| compound | theory | remark | result | expt. |
|---|---|---|---|---|
| DyNiSb (110) covered by NbSe2 (0001) | r2SCAN+rVV10 with HSE06 band edges | this method failed a lab check: a barrier's change between two metals on one substrate; 4f levels left out | Ec − EF at the interface 0.207 eV; EF − Ev at the interface 0.225 eV | - |
| Fm-3m Al(110) on Pnma SrTa2O6(100) | r2SCAN+rVV10 with HSE06 band edges | this method failed a lab check: a barrier's change between two metals on one substrate | Ec − EF at the interface 0.182 eV; EF − Ev at the interface 4.62 eV | - |
| HfSi2/Ga2AsP (001) contact | r2SCAN with HSE06 band edges | this method failed a lab check: a barrier's change between two contacts on one III–V crystal; this method failed a lab check: a barrier's change between two nitrides or other such compounds on Si or Ge | Ec − EF at the interface 1.15 eV; EF − Ev at the interface 0.663 eV | - |
| tetragonal BaTiO3 (110) covered by Co2FeSi (110) | r2SCAN+rVV10 with HSE06 band edges | this method failed a lab check: a barrier's change between two metals on one substrate | Ec − EF at the interface 0.0692 eV; EF − Ev at the interface 3.22 eV | - |
| RbSmO2 (0001) covered by CoSi2 (111) | r2SCAN+rVV10 with HSE06 band edges | this method failed a lab check: a barrier's change between two metals on one substrate; 4f levels left out | Ec − EF at the interface 4.21 eV; EF − Ev at the interface 0.677 eV | - |
| CaSc2O4 (001) covered by Ag (100) | r2SCAN+rVV10 with HSE06 band edges | this method failed a lab check: a barrier's change between two metals on one substrate | Ec − EF at the interface 1.86 eV; EF − Ev at the interface 3.34 eV | - |
| Hf/GaSb (100) contact | r2SCAN with HSE06 band edges | this method failed a lab check: a barrier's change between two contacts on one III–V crystal; this method failed a lab check: a barrier's change between two nitrides or other such compounds on Si or Ge | Ec − EF at the interface 0.311 eV; EF − Ev at the interface 0.226 eV | - |
| Co on InGaAs2(001) | r2SCAN with HSE06 band edges | this method failed a lab check: a barrier's change between two contacts on one III–V crystal; this method failed a lab check: a barrier's change between two nitrides or other such compounds on Si or Ge | Ec − EF at the interface 0.0700 eV; EF − Ev at the interface 0.449 eV | - |
| Os (0001)–CaF2 (111) (fluorite type) interface | r2SCAN+rVV10 with HSE06 band edges | - | Ec − EF at the interface 3.98 eV | - |
| NiGa on InGaP2(001) | r2SCAN with HSE06 band edges | this method failed a lab check: a barrier's change between two contacts on one III–V crystal; this method failed a lab check: a barrier's change between two nitrides or other such compounds on Si or Ge | Ec − EF at the interface 0.770 eV; EF − Ev at the interface 0.963 eV | - |
| InGa3N4 (010) [wurtzite (11-20)] covered by SrMg (111) | r2SCAN+rVV10 with HSE06 band edges | this method failed a lab check: a barrier's change between two metals on one substrate | Ec − EF at the interface 0.337 eV; EF − Ev at the interface 1.85 eV | - |
| hexagonal CdS (10-10) covered by Mo (110) | r2SCAN+rVV10 with HSE06 band edges | this method failed a lab check: a barrier's change between two metals on one substrate | Ec − EF at the interface 0.0600 eV; EF − Ev at the interface 2.13 eV | - |
| Lu2Si2O7 (110) covered by IrO2 (110) | r2SCAN+rVV10 with HSE06 band edges | this method failed a lab check: a barrier's change between two metals on one substrate | Ec − EF at the interface 4.45 eV; EF − Ev at the interface 2.28 eV | - |
| HfSiO4 (101) covered by α-W (110) | r2SCAN+rVV10 with HSE06 band edges | this method failed a lab check: a barrier's change between two metals on one substrate | Ec − EF at the interface 3.01 eV; EF − Ev at the interface 4.28 eV | - |
| Pm-3m BaMoO3(110) on Ia-3 La2O3(110) | r2SCAN+rVV10 with HSE06 band edges | this method failed a lab check: a barrier's change between two metals on one substrate | Ec − EF at the interface 1.77 eV; EF − Ev at the interface 3.14 eV | - |
| InGaSb2 (100) [zincblende (110)] covered by Mg (0001) | r2SCAN+rVV10 with HSE06 band edges | this method failed a lab check: a barrier's change between two metals on one substrate | Ec − EF at the interface -0.106 eV; EF − Ev at the interface 0.218 eV | - |
| I4/mcm Ir3Si(001) on Fd-3m Y2Ti2O7(100) | r2SCAN+rVV10 with HSE06 band edges | this method failed a lab check: a barrier's change between two metals on one substrate | Ec − EF at the interface 1.68 eV; EF − Ev at the interface 2.82 eV | - |
| P63/mmc Hf(10-10) on Pnma Rb2ZnCl4(011) | r2SCAN+rVV10 with HSE06 band edges | this method failed a lab check: a barrier's change between two metals on one substrate | Ec − EF at the interface 1.44 eV; EF − Ev at the interface 4.52 eV | - |
| RbF (100) covered by Pd3Sn (100) | r2SCAN+rVV10 with HSE06 band edges | this method failed a lab check: a barrier's change between two metals on one substrate | Ec − EF at the interface 3.40 eV; EF − Ev at the interface 4.34 eV | - |
| BaO2 (001) covered by PdAs2 (100) | r2SCAN+rVV10 with HSE06 band edges | this method failed a lab check: a barrier's change between two metals on one substrate | Ec − EF at the interface 2.50 eV; EF − Ev at the interface 1.36 eV | - |
| Cu2ZnGeS4 (001) covered by ErMg (100) | r2SCAN+rVV10 with HSE06 band edges | this method failed a lab check: a barrier's change between two metals on one substrate; 4f levels left out | Ec − EF at the interface 1.13 eV; EF − Ev at the interface 0.535 eV | - |
| AlGaAs2 (100) [zincblende (110)] covered by Bi (0001) | r2SCAN+rVV10 with HSE06 band edges | this method failed a lab check: a barrier's change between two metals on one substrate | Ec − EF at the interface 1.06 eV; EF − Ev at the interface 0.694 eV | - |
| Ta/ZnS (110) contact | r2SCAN with HSE06 band edges | this method failed a lab check: a barrier's change between two contacts on one III–V crystal; this method failed a lab check: a barrier's change between two nitrides or other such compounds on Si or Ge | Ec − EF at the interface 0.814 eV; EF − Ev at the interface 2.54 eV | Ta on ZnS: Schottky barrier for electrons = 1.1 eV (300 K, n-type, highest reported value) |
| K/SiGe (100) contact | r2SCAN with HSE06 band edges | - | Ec − EF at the interface 0.924 eV; EF − Ev at the interface 0.110 eV | - |